Calculated properties

| Formula | Space group | Case | Theory | Remark | Result |
|---|---|---|---|---|---|
| S8Si2SrY2 | Cc | electrons | r²SCAN with spin–orbit coupling | The electrons are so heavy that they may hop rather than move in bands, which the calculation assumes | Seebeck coefficient at 600 K and a carrier concentration of 1e+18 cm⁻³ -739 μV K⁻¹; Seebeck coefficient at 600 K and a carrier concentration of 1e+19 cm⁻³ -541 μV K⁻¹; Seebeck coefficient at 600 K and a carrier concentration of 1e+20 cm⁻³ -342 μV K⁻¹; Seebeck coefficient at 600 K and a carrier concentration of 1e+21 cm⁻³ -140 μV K⁻¹ |
| N2PtSr2 | I4/mmm | - | r²SCAN | - | root-mean-square displacement of Sr along one axis at 0 K 0.040 angstrom; root-mean-square displacement of Pt along one axis at 0 K 0.032 angstrom; root-mean-square displacement of N along one axis at 0 K 0.062 angstrom |
| CuS8Sc5 | F-43m | - | r²SCAN | - | largest linear electro-optic coefficient 2.89 pm/V; (n³r)_max 57.1 pm/V; highest n³r normalized by the relative permittivity in the field direction 3.90 pm/V; refractive index n 2.704 |
| Ni15O24Ti4 | P-3m1 | - | r²SCAN+U | - | vibrational contribution to the free energy at 50 K 68 meV atom⁻¹; vibrational contribution to the free energy at 100 K 67 meV atom⁻¹; vibrational contribution to the free energy at 200 K 60 meV atom⁻¹; vibrational contribution to the free energy at 298 K 46 meV atom⁻¹; vibrational contribution to the free energy at 600 K -33 meV atom⁻¹; vibrational contribution to the free energy at 1000 K -193 meV atom⁻¹ |
| AsCuS4Sn | Imma | - | r²SCAN with spin–orbit coupling | The undoped crystal's own electrons and holes change the coefficient by 10 μV/K or more up to 10¹⁸ per cm³ at 300 K, up to 10¹⁹ at 600 K and up to 10²⁰ at 900 K, and the second set's often at heavier doping and lower temperature too. Those values, of which some even have their sign reversed, hang on the gap, and on giving electrons and holes the same relaxation time. r2SCAN usually makes a gap too narrow. HSE06 gives these bands a gap of 0.66 eV | intrinsic carrier concentration ni at T = 300 K 8.8e+16 cm^-3; intrinsic carrier concentration ni at T = 600 K 5.8e+18 cm^-3; intrinsic carrier concentration ni at T = 900 K 3.1e+19 cm^-3 |
| AlB2-type VB2 | P6/mmm | - | r²SCAN | - | average frequency weighted by the V partial VDOS 283 cm⁻¹; average frequency weighted by the B partial VDOS 672 cm⁻¹ |
| SnGe3O8 | Immm | - | r²SCAN | - | Frohlich mass (hole) 1.4 m₀; Frohlich mass (electron) 0.25 m₀ |
| Ba2SeF2 | I4/mmm | at 300 K | r²SCAN+rVV10 | - | lattice thermal conductivity κL of an individual 100 nm crystallite along the a axis 3.7 W m⁻¹ K⁻¹; lattice thermal conductivity κL of an individual 100 nm crystallite along the b axis 3.7 W m⁻¹ K⁻¹; lattice contribution to the thermal conductivity along c within one grain of size 100 nm 1.6 W m⁻¹ K⁻¹ |
| Na5AgGe2S7 | C2/c | - | r²SCAN | - | vibrational contribution to the free energy at 50 K 33 meV atom⁻¹; vibrational contribution to the free energy at 100 K 28 meV atom⁻¹; vibrational contribution to the free energy at 200 K 8 meV atom⁻¹; vibrational contribution to the free energy at 298 K -22 meV atom⁻¹; vibrational contribution to the free energy at 600 K -158 meV atom⁻¹; vibrational contribution to the free energy at 1000 K -397 meV atom⁻¹ |
| I6O18Rb2Ti | R-3 | - | HSE | - | ε_inf 3.80; refractive index n 1.95; birefringence δ 0.015; reflectivity below the band gap 0.104; αe 50.2 Å³ per formula unit |
| ClGdMoO4 | C2/m | - | r²SCAN | - | computed band-gap energy 3.1 eV |
| CuGe2P3 | Cc | at 600 K | r²SCAN | - | lattice thermal conductivity κL of an individual 100 nm crystallite along the a axis 8.2 W m⁻¹ K⁻¹; lattice thermal conductivity κL of an individual 100 nm crystallite along the b axis 7.5 W m⁻¹ K⁻¹; lattice contribution to the thermal conductivity along c within one grain of size 100 nm 7.8 W m⁻¹ K⁻¹ |